Simulation summary

crystal	space group	system	method	remark	substitution energy E_sub [eV]
β-Y2Si2O7	C2/m	Au substituting for Si, 1 in 6	r²SCAN	-	12.1
wurtzite-stannite Cu₂HgGeS₄	Pmn2₁	Bi_Ge defect, 1 in 4	GGA-PBEsol	-	1.4
HfTaNb₂C₄	R3m	B_C defect (next to 3 Hf and 3 Nb), 1 in 16	GGA-PBEsol	-	0.6
CaTiSb₂	R3m	Ag_Ca defect, 1 in 7	PET-OMAD-S (machine-learned potential)	-	2.4
RhAgF₆	R3̄	Sb_Ag defect, 1 in 4	r²SCAN	doubtful	-3.9
ScNi6Si6	P-31m	Cu substituting for Ni, 1 in 18	HSE06	-	0.9
wurtz-kesterite Li₂ZnGeSe₄	-	Ni_Li defect (site 1 of 2), 1 in 8	r²SCAN	-	2.5
ordered Hf₀.₇₅Ti₀.₂₅Al₂	R3m	Sc_Ti defect, 1 in 4	GGA-PBEsol	-	-0.5
monoclinic tungsten diphosphide	-	Cl_P defect (6-fold site), 1 in 24	vdW-DF	doubtful: it includes the strain energy of another functional's geometry	1.9
Sr₂Ag₃AlSn₄	C222	K_Sr defect, 1 in 6	SOGGA	doubtful: it includes the strain energy of another functional's geometry	1.5
ZnIrF₆	R3̄	Sb_Ir defect, 1 in 4	GGA-PBEsol	-	-4.0
Cu3VSe4	P-43m	Zn substituting for Cu, 1 in 12	LDA	doubtful: it includes the strain energy of another functional's geometry	0.4
H2FePO5	C2/c	Mn substituting for Fe, 1 in 4	optPBE-vdW	not the ground state	-1.5
In₂Ga₅Sb₇	I4̄m2	Cd_Ga defect (site 1 of 3), 1 in 10	LDA	doubtful: it includes the strain energy of another functional's geometry	0.7
TlBC₄N₄ (thallium tetracyanoborate)	C2/c	Si_C defect, 1 in 16	r²SCAN	-	1.9
ordered InAs₀.₂₅Sb₀.₇₅	P1̄	P_As defect, 1 in 4	SevenNet-l3i5 (machine-learned potential)	-	-0.3
TiCu2Al	Fm-3m	Zn substituting for Ti, 1 in 8	HSE06	-	0.9
α-TiAu	-	Ga_Ti defect, 1 in 16	GGA-PBEsol	-	0.6
Ba2Pd4SnSb3	C222	Ni substituting for Pd (site 2 of 3), 1 in 12	GGA-PBEsol	-	0.7
Fe₅Pt₃	Cmmm	Ga_Pt defect (next to 8 Fe and 4 Pt), 1 in 12	GGA-PBEsol	-	-0.4
ordered Sr₀.₂₅Ca₀.₇₅HfO₃	Pm	Sb_Ca defect (site 2 of 3), 1 in 6	r2SCAN+rVV10	-	6.6
Na₅MoNO₄	Cmcm	S_N defect, 1 in 4	r²SCAN	-	-0.3
SrBi₂O₆	P3̄1m	Ru_Bi defect, 1 in 6	vdW-DF-cx	-	-1.1
Ga₃Al₄N₇	Cm	Ge_Ga defect (site 1 of 3), 1 in 6	r2SCAN+rVV10	-	2.8